Computed values

[PET-OMAD-S+D3(BJ) (machine-learned potential)] Bi2Te3 [R-3m]: frequency of the lowest Γ-point optical mode (negative values denote imaginary frequencies) = 45.63 1/cm
[SevenNet-l3i5 (machine-learned potential)] Hf₂YLaO₇ [Imma]: frequency of the lowest Γ-point optical mode (negative values denote imaginary frequencies) = -86.97 1/cm
[SevenNet-l3i5 (machine-learned potential)] GaIn₂BiO₆ [R3]: frequency of the lowest Γ-point optical mode (negative values denote imaginary frequencies) = 97.17 1/cm
[DFT (PBE)] KSbO2 [R-3m]: frequency of the lowest Γ-point optical mode (negative values denote imaginary frequencies) = -165.8 1/cm
[Stillinger-Weber (force field)] ordered Cd₀.₅Hg₀.₅Se [P3m1], +0.75% [11̄00] uniaxial strain: frequency of the lowest Γ-point optical mode (negative values denote imaginary frequencies) = 58.59 1/cm
[PET-OMat-S (machine-learned potential)] In3PAs2 [P3m1], -1% uniaxial strain along [0001]: frequency of the lowest Γ-point optical mode (negative values denote imaginary frequencies) = 38.70 1/cm
[DFT (PBEsol)] zinc-blende BP [F4̄3m], -1.5% [111] uniaxial strain: frequency of the lowest Γ-point optical mode (negative values denote imaginary frequencies) = 814.1 1/cm, relative permittivity ε_r (electronic contribution, averaged over directions) = 9.341 [measured: unstrained BP (F-43m): electronic permittivity 7.8 (300 K)]
[PET-OMat-S (machine-learned potential)] Sr2GaTaO6 [Fm-3m], +2% biaxial strain in the (110) plane: frequency of the lowest Γ-point optical mode (negative values denote imaginary frequencies) = -104.8 1/cm
[DFT (LDA)] Na₂O [Fm3̄m]: frequency of the lowest Γ-point optical mode (negative values denote imaginary frequencies) = 252.5 1/cm, relative permittivity ε_r (electronic contribution, averaged over directions) = 3.131, directionally averaged long-wavelength refractive index = 1.769, birefringence Δn (n_e − n_o) = 0.000
[SevenNet-l3i5 (machine-learned potential)] LaSbO₄ [Cmc2₁]: frequency of the lowest Γ-point optical mode (negative values denote imaginary frequencies) = 88.71 1/cm
[MACE-MPA-0+D3(BJ) (machine-learned potential)] BiSbSTe₂, freestanding sheet, biaxial in-plane strain ε = +3%: frequency of the lowest Γ-point optical mode (negative values denote imaginary frequencies) = 38.21 1/cm
[GFN1-xTB (tight binding)] BeGa2O4 [P21/m], +1.2% biaxial strain in the (001) plane: frequency of the lowest Γ-point optical mode (negative values denote imaginary frequencies) = 79.85 1/cm
[rVV10] CdSnSeTe [R3m], fixed SnGeSeTe cell: frequency of the lowest Γ-point optical mode (negative values denote imaginary frequencies) = 48.28 1/cm
[SevenNet-0 (machine-learned potential)] Sn₂Cu₃Co₃ [Pmm2]: frequency of the lowest Γ-point optical mode (negative values denote imaginary frequencies) = 82.67 1/cm
[GFN1-xTB (tight binding)] Ni₃Si [Pm3̄m], +2% (001) biaxial strain, out-of-plane dimension fixed: frequency of the lowest Γ-point optical mode (negative values denote imaginary frequencies) = -91.22 1/cm
[SevenNet-l3i5 (machine-learned potential)] SnPb₃O [Pm3̄m]: frequency of the lowest Γ-point optical mode (negative values denote imaginary frequencies) = -140.1 1/cm